First-principles data

HSE06 ΔSCF run on nitrided SiO2 on the (0001) and (000-1) faces of 4H-SiC, O atom (bonded to 2 Si at 1.63 to 1.64 Å with an angle of 127°; 2.4 Å from the defect's centre; 2.3 Å into the amorphous SiO2 from the interface at the C face (000-1) of 4H-SiC) at an O vacancy (charge 0; 1.5 Å into the amorphous SiO2 from the interface at the C face (000-1) of 4H-SiC) in a stack (remark: atoms' shifts narrowly missed their lab check; one small model of the interface) finished: ΔEB(O 1s) referenced to the average line position inside the a-SiO2 layer without the defect = -0.41 eV
ωB97X-D3(BJ) run on gas-phase protolysis Rh(EtCp)(CO)2 + CH3CH2OH → Rh(CH3CH2O)(CO)2 + EtCpH, EtCpH: 1-ethylcyclopentadiene finished: R_Rh–C (reacting bond in reactant 1) = 2.22 Å, Mayer bond order in reactant 1 of the Rh–C bond involved in the reaction = 1.67, first reactant's Hirshfeld charge on rhodium = 0.21 e, H–O interatomic distance for the bond undergoing reaction in the second reactant = 0.96 Å, Mayer bond order (MBO) of the reactive H–O bond in the second reactant = 0.98
r²SCAN+rVV10 run on a free-standing (110) film of 6 cation layers cut from tetragonal (P42/nmc) HfO2, indexed on a 3.6 × 3.6 × 5.2 Å cell, with 2 NH3 taken up on each face per 26 Å² cell (remark: not checked against measurements; it may have no barrier to the lower form; only metastable) finished: magnitude of the in-plane cation–anion polar displacement at the film center = 0.027 Å, out-of-plane polar displacement of cations relative to anions at the film centre (magnitude) = 0.000 Å
B3LYP-D4/C-PCM with 12 explicit outer waters run on aqueous [Ir(C3H4N2)(OH)(H2O)4]²⁺, octahedral, singlet, ligand bound by 1 ring N, protonated at ring N; ligand, in any protonation state: pyrazole (remark: a structure keeps a stray imaginary mode) finished: Ir–N(ligand ring) bond length (mean) = 2.011 Å, d_avg(Ir–OH) = 2.035 Å, mean bond length ⟨Ir–Ow⟩ = 2.087 Å, number of solute–outer water hydrogen bonds with the solute as donor = 8, count of accepted hydrogen bonds from outer-sphere water = 4
HISS run on theta-Al2O3, missing Al atom (v_{Al}), on the Al site with 4 O neighbours at a mean 1.77 Å, net spin 2 μB at charge -1 and 1 μB at charge -2, in a metastable form at charge -2 (remark: such values missed their lab check) finished: PL band width W(0 K) for electron capture by the -1 state = 0.80 eV, 0 K emission peak width (FWHM) for capture of a VBM hole by the -2 charge state = 0.80 eV
r²SCAN+rVV10 on rev-vdW-DF2 geometries run on unmodified silver (111), ordered monolayer of the phosphonic acid C6H7O3P (R-PO(OH)2 → RPO3H* + ½ H2, R = phenyl) (remark: not checked against measurements; a small difference, which magnifies errors) finished: ΔE per added molecule (3.47 → 3.97 molecules/nm², ΔE < 0 favorable) = -2.4 eV, ΔE per added molecule (3.97 → 4.63 molecules/nm², ΔE < 0 favorable) = -2.3 eV
DD-PBE0 on HSE06 geometries run on wurtzite AlN, defect pair of a S-for-N substitution and a Ga-for-Al substitution (S_{N}–Ga_{Al}), charge 0, spin 1/2, about Cs symmetry, nucleus: Al with 4 N at 1.87 to 1.90 Å, 4.93 Å from the atom with the most spin, mean of 2 alike (remark: the isotropic part lacks core polarization) finished: a_iso(²⁷Al) = 32.0 MHz, axial part b of the aluminum-27 hyperfine interaction (A∥ = A_iso + 2b) = 1.28 MHz
harmonic transition-state theory on RPBE//rev-vdW-DF2 run on (CH3)3CNH2* → CH3C(CH2)(CH3)NH2* + H* on Ru(0001) precovered with 7.9 NH/nm², 1.02 nm² cell (remark: any barrier to entering the layer is left out; may be too fast, as any rise to the separated fragments isn't counted) finished: log10 of the unblocked reaction probability per gas-surface encounter at 300 °C (no blocking by the layer) = -21.7